Task: estimate the r2SCAN, with faces that a learned potential relaxed and DFT didn't result for Ni2AuSn4 (R-3m).
Answer: formation energy of a 5 nm particle, from slabs that a learned potential relaxed and DFT didn't -0.002 eV per atom

Q: What does r2SCAN, with faces that a learned potential relaxed and DFT didn't give for TmGaO3 (P6_3cm)?
A: The formation energy of a 5 nm particle, from slabs that a learned potential relaxed and DFT didn't is -2.943 eV per atom.

Task: estimate the r2SCAN, with faces that a learned potential relaxed and DFT didn't result for SrPdF4 (I4/mcm).
Answer: formation energy of a 5 nm particle, from slabs that a learned potential relaxed and DFT didn't -2.764 eV per atom

Q: What does PBEsol, with faces that a learned potential relaxed and DFT didn't give for LaGaAl (P-6m2)?
A: The formation energy of a 5 nm particle, from slabs that a learned potential relaxed and DFT didn't is -0.355 eV per atom.

Q: What does r2SCAN, with faces that a learned potential relaxed and DFT didn't give for ErBiO3 (Pnma)?
A: The formation energy of a 5 nm particle, from slabs that a learned potential relaxed and DFT didn't is -2.436 eV per atom.

Task: estimate the r2SCAN, with faces that a learned potential relaxed and DFT didn't result for EuSiF (R-3m).
Answer: formation energy of a 5 nm particle, from slabs that a learned potential relaxed and DFT didn't -2.160 eV per atom

Q: What does r2SCAN, with faces that a learned potential relaxed and DFT didn't give for Ba2Pt2BBr2 (I4/mmm)?
A: The formation energy of a 5 nm particle, from slabs that a learned potential relaxed and DFT didn't is -1.343 eV per atom.

Q: What does r2SCAN, with faces that a learned potential relaxed and DFT didn't give for CuScS2 (P3m1) (face: (0 0 1))?
A: The formation energy of a 5 nm particle, from slabs that a learned potential relaxed and DFT didn't is -1.384 eV per atom.

Q: What does r2SCAN, with faces that a learned potential relaxed and DFT didn't give for MgAlF5 (C2/c)?
A: The formation energy of a 5 nm particle, from slabs that a learned potential relaxed and DFT didn't is -3.740 eV per atom.

Task: estimate the r2SCAN, with faces that a learned potential relaxed and DFT didn't result for Li2NiF4 (Cmmm).
Answer: formation energy of a 5 nm particle, from slabs that a learned potential relaxed and DFT didn't -2.692 eV per atom

Q: What does r2SCAN, with faces that a learned potential relaxed and DFT didn't give for Ca2MnIrSi2 (P4/nmm)?
A: The formation energy of a 5 nm particle, from slabs that a learned potential relaxed and DFT didn't is -0.519 eV per atom.

Q: What does BEEF-vdW, with faces that a learned potential relaxed and DFT didn't give for Re2Pd2Ag (P-3m1) (face: (0 0 1))?
A: The formation energy of a 5 nm particle, from slabs that a learned potential relaxed and DFT didn't is 0.283 eV per atom.

Task: estimate the r2SCAN, with faces that a learned potential relaxed and DFT didn't result for layered perovskite Rb2NiF4.
Answer: formation energy of a 5 nm particle, from slabs that a learned potential relaxed and DFT didn't -2.662 eV per atom

Q: What does r2SCAN, with faces that a learned potential relaxed and DFT didn't give for Lu2O2Te (P-3m1)?
A: The formation energy of a 5 nm particle, from slabs that a learned potential relaxed and DFT didn't is -2.967 eV per atom.

Q: What does r2SCAN+rVV10, with faces that a learned potential relaxed and DFT didn't give for BaYSb (I4/mmm) (face: (0 0 1))?
A: The formation energy of a 5 nm particle, from slabs that a learned potential relaxed and DFT didn't is -0.857 eV per atom.

Q: What does r2SCAN, with faces that a learned potential relaxed and DFT didn't give for La2TeF4 (R-3m)?
A: The formation energy of a 5 nm particle, from slabs that a learned potential relaxed and DFT didn't is -3.794 eV per atom.